DFT results

orthorhombic lithium aluminum disulfide [Pna21] by the study of doping limits (r2SCAN, against HSE06's band edges) → n-type Fermi-level limit below E_C 1.12 eV, p-type pinning energy relative to the VBM 0.94 eV, larger of the n-type and p-type doping limits 1.12 eV
stannite GaZn2CuS4 by the study of doping limits (r2SCAN, against HSE06's band edges) → n-type Fermi-level limit below E_C 0.84 eV, p-type pinning energy relative to the VBM 0.37 eV
monoclinic Zn2HgTe3 [Cc] by the study of doping limits (r2SCAN+rVV10, against HSE06's band edges) → n-type Fermi-level limit below E_C 0.32 eV, p-type pinning energy relative to the VBM -0.45 eV, lesser of the p-type doping limit above E_V and the n-type doping limit below E_C -0.45 eV
orthorhombic Sc2TeS2 [Immm] by the study of doping limits (r2SCAN, against HSE06's band edges) → n-type Fermi-level limit below E_C -0.22 eV, p-type pinning energy relative to the VBM 0.41 eV
tetragonal Ga2SiS [I-42d] by the study of doping limits (r2SCAN, against HSE06's band edges) → n-type Fermi-level limit below E_C 0.57 eV, p-type pinning energy relative to the VBM 0.46 eV
orthorhombic Ti2NdLiO6 [Pmc21] by the study of doping limits (r2SCAN, against HSE06's band edges) → n-type Fermi-level limit below E_C 0.36 eV, p-type pinning energy relative to the VBM 2.31 eV
rhombohedral NdKTe2 [R-3m] by the study of doping limits (r2SCAN+rVV10, against HSE06's band edges) → n-type Fermi-level limit below E_C -0.62 eV, p-type pinning energy relative to the VBM -0.01 eV, lesser of the p-type doping limit above E_V and the n-type doping limit below E_C -0.62 eV
rhombohedral magnesium zirconate [R3c] by the study of doping limits (r2SCAN, against HSE06's band edges) → n-type Fermi-level limit below E_C 0.99 eV, p-type pinning energy relative to the VBM 2.21 eV
tetragonal SnAl4Sb2Te [I-42m] by the study of doping limits (r2SCAN, against HSE06's band edges) → n-type Fermi-level limit below E_C 0.78 eV, p-type pinning energy relative to the VBM 0.72 eV
In2(CN2)3 [R-3c] by the study of doping limits (r2SCAN, against HSE06's band edges) → n-type Fermi-level limit below E_C -0.36 eV, p-type pinning energy relative to the VBM 1.38 eV, lesser of the p-type doping limit above E_V and the n-type doping limit below E_C -0.36 eV
rhombohedral Pt2CsSe3 [R-3m] by the study of doping limits (r2SCAN+rVV10, against HSE06's band edges) → n-type Fermi-level limit below E_C -0.26 eV
defect chalcopyrite zinc gallium selenide [I-4] by the study of doping limits (r2SCAN+rVV10, against HSE06's band edges) → n-type Fermi-level limit below E_C 0.52 eV, p-type pinning energy relative to the VBM 0.64 eV
Zn2Ge2SbAs3 [C2] by the study of doping limits (r2SCAN+rVV10, against HSE06's band edges) → n-type Fermi-level limit below E_C 0.21 eV, p-type pinning energy relative to the VBM -0.41 eV, lesser of the p-type doping limit above E_V and the n-type doping limit below E_C -0.41 eV
wurtz-stannite copper zinc silicon sulfide by the study of doping limits (r2SCAN, against HSE06's band edges) → n-type Fermi-level limit below E_C 1.502 eV, p-type pinning energy relative to the VBM 0.14 eV
triclinic Zr7O11N2 [P1] by the study of doping limits (r2SCAN+rVV10, against HSE06's band edges) → n-type Fermi-level limit below E_C 1.73 eV, p-type pinning energy relative to the VBM 2.93 eV
CdZnO2 [R-3m] by the study of doping limits (r2SCAN, against HSE06's band edges) → n-type Fermi-level limit below E_C -1.17 eV, p-type pinning energy relative to the VBM 0.70 eV
orthorhombic Sn2MgO5 [Cmcm] by the study of doping limits (r2SCAN, against HSE06's band edges) → n-type Fermi-level limit below E_C -0.59 eV, p-type pinning energy relative to the VBM 1.73 eV
InAsS3 [Cmc21] by the study of doping limits (r2SCAN+rVV10, against HSE06's band edges) → n-type Fermi-level limit below E_C 0.52 eV, p-type pinning energy relative to the VBM 0.14 eV
orthorhombic CBTS [I222] by the study of doping limits (r2SCAN, against HSE06's band edges) → n-type Fermi-level limit below E_C 1.21 eV
tetragonal SrLi2GeSe4 [I-42m] by the study of doping limits (r2SCAN, against HSE06's band edges) → n-type Fermi-level limit below E_C 0.39 eV
orthorhombic ScCuBaS3 [Cmcm] by the study of doping limits (r2SCAN+rVV10, against HSE06's band edges) → n-type Fermi-level limit below E_C 0.19 eV, p-type pinning energy relative to the VBM -0.62 eV
monoclinic rubidium hexatitanate [C2/m] by the study of doping limits (r2SCAN, against HSE06's band edges) → n-type Fermi-level limit below E_C -0.22 eV, p-type pinning energy relative to the VBM 1.66 eV
monoclinic SnHf3O8 [P2] by the study of doping limits (r2SCAN, against HSE06's band edges) → n-type Fermi-level limit below E_C 0.82 eV, p-type pinning energy relative to the VBM 1.14 eV
orthorhombic InCdON [Pca21] by the study of doping limits (r2SCAN, against HSE06's band edges) → n-type Fermi-level limit below E_C -1.67 eV, p-type pinning energy relative to the VBM 2.14 eV, lesser of the p-type doping limit above E_V and the n-type doping limit below E_C -1.67 eV
trigonal Sr2H3I [P-3m1] by the study of doping limits (r2SCAN+rVV10, against HSE06's band edges) → n-type Fermi-level limit below E_C 0.26 eV, p-type pinning energy relative to the VBM 1.40 eV
rhombohedral AlCdSbSe [R3m] by the study of doping limits (r2SCAN, against HSE06's band edges) → n-type Fermi-level limit below E_C -0.17 eV, p-type pinning energy relative to the VBM 0.14 eV
chalcostibite copper antimony disulfide by the study of doping limits (r2SCAN+rVV10, against HSE06's band edges) → n-type Fermi-level limit below E_C 0.63 eV, p-type pinning energy relative to the VBM -0.25 eV
K2HgSnSe4 [I-42m] by the study of doping limits (r2SCAN+rVV10, against HSE06's band edges) → n-type Fermi-level limit below E_C 0.35 eV
tetragonal Ga2TeSe2 [I41md] by the study of doping limits (r2SCAN+rVV10, against HSE06's band edges) → n-type Fermi-level limit below E_C 0.24 eV
Cs2Zn3Te4 [Ibam] by the study of doping limits (r2SCAN, against HSE06's band edges) → n-type Fermi-level limit below E_C 0.58 eV, p-type pinning energy relative to the VBM 0.26 eV
monoclinic ordered CdSnAs1.5P0.5 [C2] by the study of doping limits (r2SCAN+rVV10, against HSE06's band edges) → n-type Fermi-level limit below E_C -0.65 eV, p-type pinning energy relative to the VBM -0.03 eV, larger of the n-type and p-type doping limits -0.03 eV
zinc-blende ZnSe by the study of doping limits (r2SCAN, against HSE06's band edges) → n-type Fermi-level limit below E_C -0.15 eV, p-type pinning energy relative to the VBM -0.47 eV